Calculated properties

We ran transition-state theory on HSE06-D3(BJ)//r²SCAN+rVV10 on the reaction SiH2* → SiH* + H* (decomposition of an adsorbed fragment; the group's H moves to a surface Ge atom that is bonded to its site) bridging neighbouring atoms of two dimers in one row (Ge and Ge) on (001)-(2×1) surface of Si with a Ge surface layer one atom thick, clean away from the reaction site (2.36 nm² slab cell) (remark: r2SCAN+rVV10 missed its lab check on barriers; the reference surface relaxed to a lower form) and found that its log10 of the rate constant of crossing the barrier in s⁻¹ (400 °C) is 4.2, its log10 of the rate constant of crossing the barrier in s⁻¹ (600 °C) is 6.3, its log10 of the rate constant of crossing the barrier in s⁻¹ (800 °C) is 7.6 and its log10 of the rate constant of crossing the barrier in s⁻¹ (1000 °C) is 8.5.
When the reaction SiH2Cl2(g) → SiHCl2* + H* (dissociative adsorption) at the two atoms of one dimer (bare Si and bare Si) on otherwise Cl-terminated Si(001)-(2×1) (2.36 nm² slab cell) is calculated with transition-state theory on r²SCAN+rVV10 (remark: this method missed its lab check on barriers), the log10 of the rate constant of crossing the barrier in s⁻¹ (from the adsorbed state, 800 °C) is 10.7 and the log10 of the rate constant of crossing the barrier in s⁻¹ (from the adsorbed state, 1000 °C) is 11.0.
When the etch step (*O)2Si(OH)2 + HF(g) + H2O(g) → (*O)SiF(OH)2 + *OH + H2O(g) (HF breaking the Si-O back bond, with H2O as the proton's relay) on α-quartz SiO2(0001) with 9.7 geminal silanols per nm² (1.44 nm² cell) is calculated with transition-state theory on ωB97M-V//r²SCAN+rVV10 (remark: r2SCAN+rVV10 missed its lab check on barriers; the products lie above the transition state), the log10 of the rate constant of crossing the barrier in s⁻¹ (from the adsorbed state, 25 °C) is -13.4, the log10 of the rate constant of crossing the barrier in s⁻¹ (from the adsorbed state, 250 °C) is -2.9 and the log10 of the rate constant of crossing the barrier in s⁻¹ (from the adsorbed state, 600 °C) is 2.7.